Simulation summary

crystal; symmetry; system; method; remark; VBM depth below vacuum [eV]; experiment
HfZrVS6; Cm; sheet, 1 layer; HSE06+D3(BJ); -; 6.68; -
Ba4SbTe2Br; I4/mmm; (100) surface, 6.9 Å film; SCAN; -; 3.46; -
Pb2CdS3; Cmcm; (001) surface plane, 11.7 Å film; DFT-PBEsol; -; 4.50; -
α-GaTe; -; sheet, 2 layers; PBEsol+D3; -; 4.99; GaTe (C2/m): ionisation energy = 4.95 eV
Ca3Ga2O6; I4/mmm; (101) surface plane, 7.4 Å film; r²SCAN+D3(BJ)-ATM; -; 5.61; -
WMoSSe3; Pm; sheet, 1 layer; DFT (LDA); doubtful; 5.78; -
Cd2HgS2Te; I-4m2; (100) surface plane, 8.6 Å film; DFT-r2SCAN; -; 5.55; -
MgSbSe2Br; C2/m; (010) surface, 7.9 Å film; HISS+SOC; -; 6.51; -
KTlO; C2/m; (010) surface plane, 7.2 Å film; HSEsol; -; 4.06; -
In2PAs; Cm; (010) surface plane, 4.2 Å film; HSE12; -; 5.80; -
Rb4BeP2; -; (11-20) film, about 9 Å thick (on the ordered crystal's own axes); DFT-HSE06; -; 2.73; -
MgZn3Se3Te; R3m; (11-20) surface plane, 10.3 Å film; DFT (LDA); -; 5.59; -
Ag2HgGeSe4; I-42m; (100) surface, 14.7 Å film; DFT-HSE06; -; 6.44; -
BaAg2SiS2Te2; C2; (100) surface, 10.7 Å film; DFT-HSE06; -; 5.80; -
Al4PAs2Sb; I-42m; (100) surface plane, 11.5 Å film; PBEsol+D3(BJ); -; 5.08; -
Mg5STe4; I-4m2; (100) surface plane, 4.5 Å film; HSEsol; doubtful: the cells may differ in a second way, such as a distortion that only some of them made, so their differences needn't come from the stated change; 6.11; -